DFT results

gaseous AsN (name: arsenic mononitride) was studied in B2GP-PLYP-D3(BJ)//ωB97X-D3(BJ) (remark: not checked against measurements; spin-contaminated), where its adiabatic EA equals 0.01 eV and its vertical detachment energy of the anion equals -0.02 eV.
Within LAK on r²SCAN geometries, an O atom (bonded to 1 In and 3 Zn; 2.67 Å from the defect) at an O vacancy (charge +2; the missing O was bonded to 3 In and 1 Zn; nearest metals In at 2.4 Å, In at 2.6 Å, Zn at 2.8 Å, In at 3.2 Å and Zn at 3.3 Å) in amorphous InGaZnO4 with a low mass density of 5.24 g cm⁻³ (remark: such values missed their lab check; a learned potential made the glass; includes a lasting rearrangement of the glass) is found to have an electric quadrupole coupling constant C_Q of the O-17 nucleus of -2.25 MHz.
the aqueous conversion of [MnF2(OH)(H2O)]⁻ (distorted tetrahedral, sextet) to [MnF2(OH)]⁻ (trigonal planar, sextet) (balanced by liquid water) was studied in r²SCAN-D4/SMD//B3LYP-D4 with no outer waters (remark: not checked against measurements), where its standard Gibbs free energy change at 25 °C equals 16.7 kJ mol⁻¹.
gaseous PI2⁻ (singlet, anion of: phosphorus diiodide) was studied in ωB97X-D3(BJ), where its P–I distance (center to ligand) equals 2.477 Å and its angle I-P-I equals 99 °.
Within r²SCAN+rVV10, a C atom (bonded to 2 H, C and Ru, and to Si of the surface) of intact adsorbed (2,4-dimethylpentadienyl)(ethylcyclopentadienyl)ruthenium on dehydrated amorphous SiO2 with strained, exposed Si sites and 1.4 free OH/nm² (coverage 0.69 per nm²) (remark: one small patch, and a learned potential made the glass; the surface is metastable, as it has a lower form) is found to have a d_min(C–H) of 1.09 Å, a largest bonded C–H distance of 1.15 Å, a C-C bond distance of 1.46 Å, a C-Ru bond distance of 2.32 Å, a d(C–Si_surf) of 1.96 Å and a height z (z = 0 at the top heavy atom of the adsorbate-free surface) of 0.3 Å.
The reaction NH2* + tBuCOOH → O2CtBu* + NH3 (tBuCOOH = pivalic acid) on NH2/NH-terminated amorphous Si3N4 (4.3 NH2/nm², 4.3 NH/nm²) (1.16 nm² cell) was studied in HSE06-D3(BJ)//r²SCAN+rVV10 (remark: not checked against measurements; its edge-sharing tetrahedra may be unusually reactive; one patch of a glass that a learned potential made; the slab has a lower form), where its energy change of reaction from isolated reactants to adsorbed products equals -1.08 eV, its reaction energy including product desorption, relative to the separated reactants equals -0.66 eV, its reaction energy including product desorption, relative to the separated reactants, with the surface annealed equals -0.81 eV and its byproduct desorption energy, E_des equals 0.42 eV.
Within optB88-vdW//rev-vdW-DF2, the reaction NH* + O* → OH* + N* on Al-terminated γ-TiAl(110) (remark: not checked against measurements) is found to have a ΔE of reaction with adsorbates at infinite separation of 0.65 eV.
gaseous TaHF3 (name: trifluorohydridotantalum) was studied in CCSD(T)//ωB97X-D3(BJ) (remark: not checked against measurements), where its vertical IP equals 8.45 eV, its adiabatic IP equals 7.64 eV, its electron affinity at the fixed neutral geometry equals 0.56 eV, its adiabatic EA equals 1.34 eV and its vertical detachment energy of the anion equals 2.11 eV.
Si–H bond cleavage in Si(SiH3)2(OH)-H (Si cluster model) by H2O in aqueous solution (3 further explicit waters, in pure water, associative path) was studied in r²SCAN-D4/SMD//B3LYP-D4 (remark: this method missed its lab check), where its overall free-energy barrier ΔG‡ (25 °C, largest climb from the reactants or any earlier minimum) equals 81.5 kJ mol⁻¹ and its log10 of the Eyring rate constant per bond (s⁻¹) in pure water at 25 °C equals -1.5.
Within ωB97M-V//ωB97X-D3(BJ), the gas-phase DEA reaction GeH2(PH3) + e⁻ → GeH(PH3)⁻ + H (remark: not checked against measurements; a ground state's spin is unsure) is found to have an E_th (thermochemical, 0 K) of 2.39 eV.
a free-standing (110) film of 9 cation layers cut from cubic (fluorite, Fm-3m) CeO2 (bare) was studied in one-shot HSE06 on r²SCAN+rVV10 orbitals and geometries (remark: this method missed its lab check; the k-mesh can miss a band edge), where its average bulk-referenced IP of the two surfaces equals 6.03 eV.
Within r²SCAN-D4//ωB97X-D3(BJ), the gas-phase dissociative electron attachment e⁻ + WF5(OH) → WF4(OH) + F⁻ (remark: not checked against measurements) is found to have an E_th (thermochemical, 0 K) of 1.86 eV.
MoOCl4 + H2 → MoH(OH)Cl4 (addition, gas phase) was studied in PW6B95-D3(BJ)//ωB97X-D3(BJ) (remark: not checked against measurements), where its activation enthalpy ΔH‡ at 298 K for the singlet pathway from isolated reactants equals 215.0 kJ mol⁻¹.
Within PBEsol + Landauer transport, the C40 NbSi2(0001) / 6.7 O atoms per nm² / C40 NbSi2(0001) junction (listed from the bottom up, close-packed rows parallel) (remark: the same calculation in r2SCAN missed its lab check on sharp joins of pure metals; an idealized interface) is found to have an AR of 6.84 fΩ m², a R̄ of 70.9 % and a ballistic Landauer conductance per unit area of 0.1037 ×10¹⁵ S/m².
Al on C's site in C in Fd-3m (charge 0, spin 1/2, about C3v symmetry, nucleus: C with 4 C at 1.53 to 1.55 Å, 2.34 Å from the atom with the most spin, mean of 3 alike) was studied in hybrid DFT (HSE06), where its isotropic ¹³C hyperfine coupling constant equals 19.4 MHz, its b(¹³C) (where A∥ = a + 2b) equals 6.25 MHz, its ∫(ρ↑ − ρ↓) dV over the atom's Voronoi cell equals 0.043 electrons, its s contribution to the site's PAW-sphere spin magnetisation equals 0.004 electrons and its p contribution to the site's PAW-sphere spin magnetisation equals 0.031 electrons.
Within r²SCAN-D4//ωB97X-D3(BJ), the gas-phase ion-pair formation e⁻ + Mo(O)EtCl → Mo(O)Et⁺ (rearranged) + Cl⁻ + e⁻ (remark: not checked against measurements; a ground state's spin is unsure) is found to have an E_th (thermochemical, 0 K) of 8.33 eV.